Simulation summary

| Compound | Symmetry | System | Theory | Remark | Result |
|---|---|---|---|---|---|
| Hf3Ta4NbC8 | P2/m | - | DFT-r2SCAN | - | lattice constant a 6.406 Å; lattice constant b 3.194 Å; c-axis length 9.057 Å |
| ordered Ta0.25Nb0.75N | Amm2 | Va_Nb^0 (site 3 of 3), pure-element reservoirs, 24-atom supercell | SevenNet-l3i5 (machine-learned potential) | - | defect formation energy 3.37 eV |
| MgSn3O4 | I4mm | 2D slab, 2-layer | rev-vdW-DF2 | doubtful | E_vac − EF 2.75 eV |
| Ga2Te2S3 | C2/m | - | r2SCAN+D3(BJ) | - | atomic volume 25.7 Å³/atom |
| SrNi4In2 (101) | I4/mcm | film thickness 5.5 Å | DFT-PBEsol | - | electronic DOS in a window of about ±0.2 eV centered on the Fermi energy 0.911 states/eV per atom |
| Ag3Ga2 | - | (0001) slab, thickness ≈ 11 Å, Sn substituted for the outermost Ga | DFT-r2SCAN | doubtful: the cells may differ in a second way, such as a distortion that only some of them made, so their differences needn't come from the stated change | E_vac − EF 4.38 eV |
| YSeF (11-20) | P63/mmc | film thickness 5.9 Å | DFT-r2SCAN | - | electron affinity (EA) 3.29 eV |
| In2Al2P3As | Fmm2 | Zn_Al, 1-in-8 replacement | DFT-r2SCAN | - | lattice constant a 8.057 Å; lattice constant b 8.105 Å; c-axis length 11.53 Å; average bond length at the dopant site (4 nearest neighbors) 2.406 Å; change in cell volume per atom -0.104 % |